Simulation summary

DFT-r2SCAN run on InGaZnO4 in the amorphous state, O atom (bonded to 1 In, 1 Ga and 2 Zn; 2.90 Å from the defect) (the lower in shift of 2 such) at interstitial H (charge -1; as H on metal; nearest metals Zn at 1.7 Å, Zn at 1.7 Å, Zn at 2.6 Å, Zn at 2.8 Å and Zn at 3.3 Å) (remark: not checked against measurements; a learned potential made the glass; usually not the lowest form at this charge; includes a lasting rearrangement of the glass; without the cell's charged background, about 0.2 eV higher per unit of positive charge; with the core hole its sign may differ) finished: initial-state ΔBE(O 1s) vs. the O mean in the defect-free film = 0.00 eV, initial-state O 1s core-level binding energy shift relative to the same atom in the defect-free structure = 0.17 eV